According to r2SCAN+U, In<sub>2</sub>Nb<sub>6</sub>VCl<sub>18</sub> in R-3 has an effective mass of conduction electrons within the a–b plane of 16 m_e and a m<sub>e</sub>* along c of 15 m_e.
According to r2SCAN, Ti4ScBiBa4O15 in Cmmm has an average volume per atom of 12.8 Å³ per atom.
At the r2SCAN level, ZrIr<sub>2</sub>Zn in P4/mmm shows a d<sub>NN</sub>(Ir–Zn) of 2.74 angstrom and a d<sub>NN</sub>(Zr–Ir) of 2.74 angstrom.
According to r2SCAN+rVV10, SrLa2AlN in P4/mmm has a mean atoms-in-molecules (AIM) charge on Sr of 1.26 e, a mean atoms-in-molecules (AIM) charge on La of 1.31 e, a mean atoms-in-molecules (AIM) charge on Al of -2.01 e and a mean atoms-in-molecules (AIM) charge on N of -1.86 e.
According to r2SCAN+rVV10 shifted to the HSE06 gap, CaBiInBr<sub>6</sub> in P-31c has a long-wavelength refractive index of 2.11, a high-frequency dielectric constant ε<sub>∞</sub> of 4.45, an index of refraction at 589 nm of 2.25, a Δn(λ → ∞) of 0.003, a birefringence at a wavelength of 589 nm of 0.004 and an Abbe no. of 9.4.
According to r2SCAN, KAgF3 in Pnma has a number of electrons in occupied 3p states per K atom of 6.0, a DOS-weighted average of E − E<sub>VBM</sub> over occupied K 3p states of -11.85 eV, a number of electrons in occupied 4d states per Ag atom of 9.3, a DOS-weighted average of E − E<sub>VBM</sub> over occupied Ag 4d states of -2.99 eV, a number of electrons in occupied 2p states per F atom of 5.7 and a DOS-weighted average of E − E<sub>VBM</sub> over occupied F 2p states of -3.65 eV.
At the r2SCAN level, Mn<sub>5</sub>Ir in Amm2 shows a normalized volume derivative of the magnetic moment, (V/M)(dM/dV) of 0.71 and a bulk modulus −V(∂P/∂V) of 110 GPa.
At the HSE06 level, YAcGeO5 in C2/c shows a theoretical energy gap of 4.97 eV.